compound & system & functional & remark & result \\
\hline
clean Mo(110) single-crystal surface & ordered monolayer of the alcohol C10H5F17O (R-OH → RO* + ½ H2, R = 1H,1H,2H,2H-perfluorodecyl), Γ = 2.38 molecules nm⁻², 1/cell & BEEF-vdW on rev-vdW-DF2 geometries & not checked against measurements & energy of reaction per attached molecule starting from the unfunctionalised substrate and the gas (negative if downhill) -2.22 eV; work function of the bare surface 4.80 eV \\
adsorbate-free RuAl(110) & ordered monolayer of the phosphonic acid C12H27O3P (R-PO(OH)2 → RPO3H* + ½ H2, R = dodecyl), Γ = 3.99 molecules nm⁻², 1/cell & BEEF-vdW on rev-vdW-DF2 geometries & not checked against measurements; r2SCAN+rVV10's magnetism here may be an artefact & energy of reaction per attached molecule starting from the unfunctionalised substrate and the gas (negative if downhill) -2.37 eV; work function of the bare surface 4.91 eV \\
bare NiAl(110) & ordered monolayer of the thiol C12H23F3S (R-SH → RS* + ½ H2, R = 12,12,12-trifluorododecyl), 3.46 molecules per nm², 2 per cell & optB88-vdW on rev-vdW-DF2 geometries & not checked against measurements & energy of reaction per attached molecule starting from the unfunctionalised substrate and the gas (negative if downhill) -2.58 eV \\
clean Ni(111) single-crystal surface & ordered monolayer of the phosphonic acid C12H27O3P (R-PO(OH)2 → RPO3* + H2, R = dodecyl), Γ = 3.21 molecules nm⁻², 1/cell & rev-vdW-DF2 & not checked against measurements & energy of reaction per attached molecule starting from the unfunctionalised substrate and the gas (negative if downhill) -1.66 eV; monolayer formation energy per unit area from the uncoated surface and the gas (negative if favourable) -5.3 eV/nm²; work function of the bare surface 5.38 eV \\
clean Cu(110) single-crystal surface & ordered monolayer of the thiol C10H5F17S (R-SH → RS* + ½ H2, R = 1H,1H,2H,2H-perfluorodecyl), Γ = 3.72 molecules nm⁻², 2/cell & optB88-vdW on rev-vdW-DF2 geometries & not checked against measurements; without the metal adatoms that real thiolates bind; a thicker slab binds a little more weakly & energy of reaction per attached molecule starting from the unfunctionalised substrate and the gas (negative if downhill) -2.59 eV \\
clean Co(0001) single-crystal surface & ordered monolayer of the alcohol C12H26O (R-OH → RO* + ½ H2, R = dodecyl), Γ = 4.76 molecules nm⁻², 1/cell & BEEF-vdW on rev-vdW-DF2 geometries & not checked against measurements & energy of reaction per attached molecule starting from the unfunctionalised substrate and the gas (negative if downhill) -1.14 eV; work function of the bare surface 5.14 eV \\
4H-SiC(0001):OH, with a 1:1 ratio of OH to top-layer Si atoms & ordered monolayer of the aminosilane C8H21NSi (O-H* + R-SiMe2(NMe2) → O-SiMe2R* + HNMe2, R = butyl), Γ = 2.04 molecules nm⁻², 1/cell & r2SCAN+rVV10 on rev-vdW-DF2 geometries & not checked against measurements; on the hexagonally stacked one of this polytype's two terraces & energy of reaction per attached molecule starting from the unfunctionalised substrate and the gas (negative if downhill) -0.64 eV \\
clean Rh(111) single-crystal surface & ordered monolayer of the sulfonic acid C6H6O3S (R-SO3H → RSO3* + ½ H2, R = phenyl), Γ = 3.22 molecules nm⁻², 1/cell & r2SCAN+rVV10 on rev-vdW-DF2 geometries & not checked against measurements & energy of reaction per attached molecule starting from the unfunctionalised substrate and the gas (negative if downhill) -1.71 eV; work function of the bare surface 5.25 eV \\
uncovered (110) surface of GeO$_{2}$ with the rutile structure & ordered monolayer of the amine C6H7N (R-NH2 → RNH2*, R = phenyl), Γ = 4.2 molecules nm⁻², 3/cell & BEEF-vdW on rev-vdW-DF2 geometries & not checked against measurements; sensitive to the slab's thickness; not every molecule is bonded to the surface & energy of reaction per attached molecule starting from the unfunctionalised substrate and the gas (negative if downhill) -1.04 eV \\
bare CoSi2(111), ending in a Si-Co-Si trilayer & ordered monolayer of the amine C8H19N (R-NH2 → RNH2*, R = octyl), Γ = 3.28 molecules nm⁻², 2/cell & BEEF-vdW on rev-vdW-DF2 geometries & not checked against measurements & energy of reaction per attached molecule starting from the unfunctionalised substrate and the gas (negative if downhill) -1.04 eV; work function of the bare surface 5.37 eV \\
clean wz-ZnO(10$\bar{1}$0) surface & ordered monolayer of the alcohol C18H38O (R-OH → RO* + H*, R = octadecyl, H* on a surface anion), Γ = 3.98 molecules nm⁻², 2/cell & BEEF-vdW on rev-vdW-DF2 geometries & not checked against measurements; protons moved, so the layer isn't quite the equation's product & energy of reaction per attached molecule starting from the unfunctionalised substrate and the gas (negative if downhill) -2.25 eV \\
adsorbate-free GaN(10$\bar{1}$0) & ordered monolayer of the phosphonic acid C6H7O3P (R-PO(OH)2 → RPO3H* + H*, R = phenyl, H* on a surface anion), Γ = 2.43 molecules nm⁻², 2/cell & r2SCAN+rVV10 on rev-vdW-DF2 geometries & not checked against measurements; protons moved, so the layer isn't quite the equation's product & energy of reaction per attached molecule starting from the unfunctionalised substrate and the gas (negative if downhill) -5.70 eV \\
bare WC(0001), ending in W & ordered monolayer of the thiol C6H6S (R-SH → RS* + ½ H2, R = phenyl), Γ = 4.55 molecules nm⁻², 2/cell & rev-vdW-DF2 & not checked against measurements & energy of reaction per attached molecule starting from the unfunctionalised substrate and the gas (negative if downhill) -2.72 eV; monolayer formation energy per unit area from the uncoated surface and the gas (negative if favourable) -12.4 eV/nm²; work function of the bare surface 5.12 eV \\
uncovered (110) surface of SnO$_{2}$ with the rutile structure & ordered monolayer of the carboxylic acid C7H5F9O2 (R-COOH → RCOO* + H*, R = 1H,1H,2H,2H-perfluorohexyl, H* on a surface anion), Γ = 2.33 molecules nm⁻², 1/cell & optB88-vdW on rev-vdW-DF2 geometries & not checked against measurements; sensitive to the slab's thickness & energy of reaction per attached molecule starting from the unfunctionalised substrate and the gas (negative if downhill) -3.34 eV \\
clean Ir(111) single-crystal surface & ordered monolayer of the carboxylic acid C11H5F17O2 (R-COOH → RCOO* + ½ H2, R = 1H,1H,2H,2H-perfluorodecyl), Γ = 2.62 molecules nm⁻², 1/cell & optB88-vdW on rev-vdW-DF2 geometries & not checked against measurements; a thicker slab probably binds a little more strongly & energy of reaction per attached molecule starting from the unfunctionalised substrate and the gas (negative if downhill) -1.86 eV \\
bare tetragonal SrTiO3(001), SrO-ended & ordered monolayer of the sulfonic acid C4H10O3S (R-SO3H → RSO3* + H*, R = butyl, H* on a surface anion), Γ = 2.2 molecules nm⁻², 2/cell & BEEF-vdW on rev-vdW-DF2 geometries & not checked against measurements & energy of reaction per attached molecule starting from the unfunctionalised substrate and the gas (negative if downhill) -3.14 eV \\